| formula | case | functional | remark | average high-frequency dielectric constant ε∞ |
|---|---|---|---|---|
| charge-compensated Mg-doped tetragonal Hf0.5Zr0.5O2 (P42/nmc) with Mg on 3.12% of cation sites and vacancies on 1.56% of O sites | on a (111) polar-phase template at -2% epitaxial strain, in its own energetically favored orientation, one Zr16Hf15MgO63 quasirandom configuration | r2SCAN+rVV10 | not checked against measurements; the tetragonal cell is distorted, and is tetragonal only on average | 4.81 |